Computed values

- gallium zinc oxide (amorphous, 1 Ga per 1 Zn), Ga atom (bonded to 4 O at 1.84 to 1.87 Å) (the lower in coupling of 2 such), melt-quench model no. 7, without defects: LAK on r2SCAN geometries (remark: such values missed their lab check; a learned potential made the glass) C_Q (e²qQ/h) of ⁷¹Ga 7.3 MHz
- gallium zinc oxide (amorphous, 5 Ga per 1 Zn), Ga atom (bonded to 4 O at 1.79 to 1.89 Å) (the lower in coupling of 2 such), melt-quench model no. 3, without defects: LAK on r2SCAN geometries (remark: such values missed their lab check; a learned potential made the glass) C_Q (e²qQ/h) of ⁷¹Ga -25.2 MHz
- amorphous indium gallium zinc oxide with an atomic ratio of In:Ga:Zn = 1:4:1, Ga atom (bonded to 5 O; 3.80 Å from the defect) at an O vacancy (charge 0; the missing O was bonded to 1 In and 3 Ga; nearest metals Ga at 1.5 Å, Ga at 2.0 Å, Ga at 2.4 Å, In at 2.5 Å and Ga at 3.2 Å): LAK on r2SCAN geometries (remark: such values missed their lab check; a learned potential made the glass) C_Q (e²qQ/h) of ⁷¹Ga 28.6 MHz
- amorphous Ga₂O₃, Ga atom (bonded to 4 O; 3.77 Å from the defect) at interstitial H (charge +1; as a hydroxyl; nearest metals Ga at 2.4 Å, Ga at 2.5 Å, Ga at 2.7 Å, Ga at 3.0 Å and Ga at 3.5 Å): LAK on r2SCAN geometries (remark: such values missed their lab check; a learned potential made the glass; includes a lasting rearrangement of the glass) C_Q (e²qQ/h) of ⁷¹Ga 19.9 MHz
- amorphous Ga-Zn oxide (Ga:Zn = 2:1), Ga atom (bonded to 4 O; 2.70 Å from the defect) at interstitial H (charge -1; as a hydroxyl; nearest metals Ga at 2.5 Å, Zn at 2.5 Å, Zn at 2.5 Å, Zn at 2.6 Å and Ga at 2.7 Å): r2SCAN (remark: such values missed their lab check; a learned potential made the glass; metals trap two of the electrons; includes a lasting rearrangement of the glass) C_Q (e²qQ/h) of ⁷¹Ga 10.2 MHz, η (EFG) 0.80